| crystal | symmetry | system | functional | remark | result |
|---|---|---|---|---|---|
| NiCuAl | I4mm | (110) surface, 10.3 Å film | DFT-PBEsol | - | average DOS within approximately ±0.2 eV of the Fermi level 0.486 states/eV per atom |
| BaZn2Al5 | Immm | (100) surface, 8.5 Å film | DFT (r2SCAN) | - | average DOS within approximately ±0.2 eV of the Fermi level 0.328 states/eV per atom |
| Ti2Pd5 | #15 | (0 0 1) facet, slab thickness = 10.6 Å | hybrid DFT (HSE06) | - | average DOS within approximately ±0.2 eV of the Fermi level 0.462 states/eV per atom |
| Ca2Ir2InSn3 | #8 | (0 1 0) facet, slab thickness = 10.8 Å | DFT (r2SCAN) | - | average DOS within approximately ±0.2 eV of the Fermi level 0.551 states/eV per atom |
| Y6C2N | #12 | (0 1 0) facet, slab thickness = 3.5 Å | DFT-PBEsol | - | average DOS within approximately ±0.2 eV of the Fermi level 1.002 states/eV per atom |
| Ni2CuAl2 | #160 | - | DFT-PBEsol | - | average DOS within approximately ±0.2 eV of the Fermi level 0.473 states/eV per atom; modulus of rigidity (Hill average) 59.91 GPa; Young's modulus (Voigt–Reuss–Hill average) 159.1 GPa; c11 234.2 GPa; c12 111.6 GPa; c13 94.24 GPa |
| Sr3Zn3Ga | P-1 | (001) surface, 14.6 Å film | MS0 | - | average DOS within approximately ±0.2 eV of the Fermi level 0.677 states/eV per atom |
| PdNi2Al3 | #123 | (1 1 0) facet, slab thickness = 10.3 Å | hybrid DFT (HSE06) | - | average DOS within approximately ±0.2 eV of the Fermi level 0.315 states/eV per atom |
| HfAg3 | #129 | (1 0 0) facet, slab thickness = 6.4 Å | DFT (r2SCAN) | - | average DOS within approximately ±0.2 eV of the Fermi level 0.548 states/eV per atom |
| La3Pd6Zn2Al | #164 | (10-10) facet, slab thickness = 4.9 Å | HSEsol | - | average DOS within approximately ±0.2 eV of the Fermi level 0.364 states/eV per atom |
| TiFe2In | #123 | (1 1 0) facet, slab thickness = 8.5 Å | DFT-PBEsol | doubtful | average DOS within approximately ±0.2 eV of the Fermi level 0.931 states/eV per atom; spin polarization near the Fermi level -27.90 %; largest local spin magnetic moment μ_spin 1.873 Bohr magnetons |
| Zr2Nb | P4/nmm | - | DFT-PBEsol | - | average DOS within approximately ±0.2 eV of the Fermi level 1.456 states/eV per atom |
| RuPdGa2 | Fm-3m | (110) surface, 8.5 Å film | r2SCAN+SOC | - | average DOS within approximately ±0.2 eV of the Fermi level 0.468 states/eV per atom |
| HfZr3CN3 | #99 | - | BEEF-vdW | - | average DOS within approximately ±0.2 eV of the Fermi level 0.305 states/eV per atom |
| Nb2Mo | #139 | (1 0 0) facet, slab thickness = 8.0 Å | hybrid DFT (HSE06) | - | average DOS within approximately ±0.2 eV of the Fermi level 0.658 states/eV per atom |
| Ta6VFe | #139 | (1 0 0) facet, slab thickness = 4.5 Å | DFT-PBEsol | - | average DOS within approximately ±0.2 eV of the Fermi level 1.463 states/eV per atom |
| Ta2AuAl | #139 | (1 0 0) facet, slab thickness = 7.8 Å | DFT (r2SCAN) | - | average DOS within approximately ±0.2 eV of the Fermi level 0.672 states/eV per atom |
| Mn2Ir | - | (010) film, about 7 Å thick, with Pt for the outermost Ir | DFT-PBEsol | doubtful | average DOS within approximately ±0.2 eV of the Fermi level 1.084 states/eV per atom; spin polarization near the Fermi level -14.35 %; largest local spin magnetic moment μ_spin 3.658 Bohr magnetons |
| Ca6AuSb2 | #189 | (10-10) facet, slab thickness = 14.2 Å | DFT (r2SCAN) | doubtful: the k-mesh, or the interpolation on it, may be too coarse | average DOS within approximately ±0.2 eV of the Fermi level 0.303 states/eV per atom |
| Mg2TaPt3 | P4/mmm | (101) surface, 11.1 Å film | DFT (r2SCAN) | - | average DOS within approximately ±0.2 eV of the Fermi level 0.423 states/eV per atom |
| BaMg2Au | #63 | (0 0 1) facet, slab thickness = 4.2 Å | DFT (r2SCAN) | - | average DOS within approximately ±0.2 eV of the Fermi level 0.890 states/eV per atom |
| WRuCu2Al6 | Amm2 | - | DFT (r2SCAN) | - | average DOS within approximately ±0.2 eV of the Fermi level 0.416 states/eV per atom |
| MgY2Se3 | - | (001) film, ca. 9 Å thick, in the ordered crystal's own setting, outermost Y sites occupied by Lu | DFT (r2SCAN) | - | average DOS within approximately ±0.2 eV of the Fermi level 0.581 states/eV per atom |
| Y5SiSe5 | #12 | (1 0 0) facet, slab thickness = 12.1 Å | DFT-PBEsol | - | average DOS within approximately ±0.2 eV of the Fermi level 0.257 states/eV per atom |
| Ta6Al7 | - | (10-11) film, thickness ≈ 13 Å, Ga substituted for the outermost Al | hybrid DFT (HSE06) | - | average DOS within approximately ±0.2 eV of the Fermi level 0.444 states/eV per atom |
| IrB | - | (100) film, thickness ≈ 8 Å, Rh substituted for the outermost Ir | DFT-PBEsol | - | average DOS within approximately ±0.2 eV of the Fermi level 0.551 states/eV per atom |
| Y2ZnIn | #123 | (1 1 0) facet, slab thickness = 7.6 Å | DFT (r2SCAN) | - | average DOS within approximately ±0.2 eV of the Fermi level 0.784 states/eV per atom |
| BaFeRhP2 | I-4m2 | (100) surface, 3.8 Å film | DFT (r2SCAN) | - | average DOS within approximately ±0.2 eV of the Fermi level 0.595 states/eV per atom; largest local spin magnetic moment μ_spin 2.523 Bohr magnetons |
| YbAuSb | #186 | (10-10) facet, slab thickness = 4.0 Å | r2SCAN+D4+SOC | doubtful: the average over energy may be far from the value at the Fermi level itself, and can even change the other way | average DOS within approximately ±0.2 eV of the Fermi level 3.225 states/eV per atom |
| CaPd2InGa | - | (100) film, ca. 9 Å thick, in the ordered crystal's own setting, outermost Ga sites occupied by Al | rev-vdW-DF2 | - | average DOS within approximately ±0.2 eV of the Fermi level 0.506 states/eV per atom |
| Nb7Fe6 | R-3m | (10-11) surface, 8.4 Å film | DFT (r2SCAN) | - | average DOS within approximately ±0.2 eV of the Fermi level 0.941 states/eV per atom; spin polarization near the Fermi level -6.81 %; largest local spin magnetic moment μ_spin 3.072 Bohr magnetons |
| Fe2Co5Si | #55 | (1 0 0) facet, slab thickness = 4.8 Å | DFT (r2SCAN) | - | average DOS within approximately ±0.2 eV of the Fermi level 0.557 states/eV per atom; spin polarization near the Fermi level -62.02 %; largest local spin magnetic moment μ_spin 3.237 Bohr magnetons |